Computed values

Calculations on the (10-11) surface of LaGa2 [P6/mmm] (ending in Ga over La) with r²SCAN yield a scalar surface stress ½ Tr f (positive if tensile) of 0.8 N/m.

Calculations on a native O interstitial in hexagonal ZnO [P6<sub>3</sub>mc, hexagonal] (at the chemical potential limit most favorable to the defect) with r2SCAN with HSE06 band edges yield a defect formation energy with E<sub>F</sub> halfway between the VBM and CBM of 3.14 eV.

Calculations on a dilute Au solute in NbCrGe [P-62m] with r²SCAN (remark: it replaces Cr) yield a dissolution enthalpy under solute-saturated conditions of 0.89 eV and a volume change of 4.2 Å³ per solute atom.

Calculations on rhombohedral VCu<sub>3</sub>TeS<sub>3</sub> (11-20) [R3m, rhombohedral] (terminated by Cu over S, from the bulk band edges) with HSE yield an E<sub>vac</sub> − E<sub>VBM</sub> of 4.95 eV.

Calculations on a N substitutional on Ge in orthorhombic Ca<sub>2</sub>Ge with r2SCAN with HSE06 band edges yield a 0–0 transition energy for hole capture starting from charge state 0 of 0.44 eV, a relaxation energy for hole capture in charge state 0 of 0.27 eV, a ⟨ħω⟩ (h⁺ capture, initial q = 0) of 30 meV, a lower bound on the Huang–Rhys factor S for hole capture in charge state 0 of 9.2 and a classical NMP hole-capture barrier (initial charge state 0) of 0.03 eV.

With r²SCAN, we obtain for monoclinic RuGaO<sub>4</sub> (001) [P2<sub>1</sub>/c, monoclinic] (terminated by 2 O over GaRu, from the bulk band edges) an E<sub>vac</sub> − E<sub>VBM</sub> of 6.55 eV.

Calculations on triclinic FeCa<sub>5</sub>Si<sub>6</sub>O<sub>18</sub> [P-1, triclinic] with r2SCAN+U yield a nearest-neighbour Si–O distance of 1.59 angstrom, a nearest-neighbour Fe–O distance of 2.12 angstrom and a nearest-neighbour Ca–O distance of 2.24 angstrom.

With r²SCAN, we obtain for Cu2ZnO4 [Fd-3m] an atomic volume of 10.1 Å³/atom.

Calculations on monoclinic Bi<sub>2</sub>Sr<sub>2</sub>O<sub>5</sub> (001) [P2<sub>1</sub>/m, monoclinic] (terminated by Bi over 2 O, from the bulk band edges) with r²SCAN yield an EA of 2.18 eV.

With r2SCAN+U+rVV10, we obtain for orthorhombic C<sub>3</sub>H<sub>9</sub>Cl<sub>3</sub>MnN<sub>2</sub>O<sub>2</sub> (100) [Pca2<sub>1</sub>, orthorhombic] (terminated by H over H) a height of occupied surface states above the valence-band maximum (VBM) of 0.11 eV and a scalar surface stress ½ Tr f (positive if tensile) of 0.1 N/m.

Calculations on the (001) surface of BaPt(PO4)2 [C2/m] (ending in half a plane of Ba over O, from the bulk band edges) with HSE yield an EA of 0.75 eV.

Calculations on the complex formed by an O substitutional on F and a vacancy on the Ca sublattice in α-CaF<sub>2</sub> with HSE (remark: O_F–v_Ca(+1) can rearrange into a lower defect; the host may rearrange around O_F–v_Ca(+1); O_F–v_Ca can rearrange into a lower defect; the host may rearrange around O_F(+1); the host may rearrange around v_Ca(0)) yield an association energy (> 0 is attractive) for O<sub>F</sub> (q = +1) + V<sub>Ca</sub> (q = 0) -> (O<sub>F</sub>-V<sub>Ca</sub>) (q = +1) of 3.02 eV.

With r²SCAN, we obtain for melilite-type Be<sub>2</sub>Pr<sub>2</sub>GeO<sub>7</sub> (201) (terminated by half a plane of O over half a plane of O and O) (remark: 4f levels left out) a height of occupied surface states above the valence-band maximum (VBM) of 0.27 eV, a surface LUMO depth below the bulk conduction band minimum of 0.56 eV and a scalar surface stress ½ Tr f (positive if tensile) of 1.6 N/m.

Calculations on a vacancy on the O sublattice in sillenite TiBi<sub>12</sub>O<sub>20</sub> (growth environment most conducive to this defect, lattice site 8c (0.4, 0.4, 0.4)) with r2SCAN with HSE06 band edges (remark: further charges may be stable) yield a formation energy in the +2 charge state with the Fermi level at the valence band maximum of -3.28 eV and a formation energy in the 0 charge state with the Fermi level at the valence band maximum of 3.02 eV.

With HSE, we obtain for trigonal ordered CdTe<sub>0.5</sub>Se<sub>0.5</sub> (11-20) [P3m1, trigonal] (terminated by Cd<sub>2</sub>TeSe over Cd<sub>2</sub>TeSe, from the bulk band edges) an E<sub>vac</sub> − E<sub>VBM</sub> of 5.69 eV.

With HSE, we obtain for the (110) surface of Pb3O4 [P42/mbc] (ending in Pb over O, from the bulk band edges) an E<sub>vac</sub> − E<sub>VBM</sub> of 5.33 eV.

With r²SCAN, we obtain for a dilute Ga solute in monoclinic Nb6C5 [C2/m] (remark: it replaces C; with a chemical potential of -1.19 eV for the replaced atom) a solution enthalpy referenced to the pure solute element of 2.53 eV.

Calculations on orthorhombic Y<sub>3</sub>Ge<sub>7</sub> (110) [Cmmm, orthorhombic] (terminated by Ge over Y, Ge, Y, Ge and Y) with r²SCAN yield a WF of 3.82 eV.

As measured, Si (phase not stated) has an ionisation energy of 5.15 eV (single crystal, cleaved surface, high-resistivity range, photoelectric threshold). With HSE, we obtain for the (010) facet of open-framework Si (Si24) (terminated by half a plane of Si over Si, from the bulk band edges) an E<sub>vac</sub> − E<sub>VBM</sub> of 4.76 eV.

Calculations on orthorhombic WTa<sub>3</sub> (101) [Immm, orthorhombic] (terminated by Ta over Ta and Ta) with r²SCAN yield a WF of 3.79 eV.

With r²SCAN, we obtain for hexagonal TiAs (10-11) [P6<sub>3</sub>/mmc, hexagonal] (terminated by half a plane of As over As and Ti) a shift of the outer As atoms toward the vacuum, relative to the slab midplane of 0.06 angstrom.

With r2SCAN with HSE06 band edges, we obtain for a Tb substitutional on Ba in trigonal BaSi<sub>4</sub>O<sub>9</sub> [P321, trigonal] an unpaired electron count excluding 4f shells at charge +1 of 0.00 and an unpaired electron count excluding 4f shells at charge 0 of 1.

Calculations on orthorhombic Pd<sub>3</sub>Na<sub>2</sub>O<sub>4</sub> (013) [Immm, orthorhombic] (terminated by NaO over Pd) with r²SCAN yield a specific surface energy of 0.98 J/m^2.

Calculations on H at an interstitial site in alpha-Cu<sub>2</sub>BaSe<sub>2</sub> with r2SCAN with HSE06 band edges yield a number of singly occupied orbitals in the +1 charge state of 0.00, a number of singly occupied orbitals in the 0 charge state of 1 and a number of singly occupied orbitals in the -1 charge state of 0.00.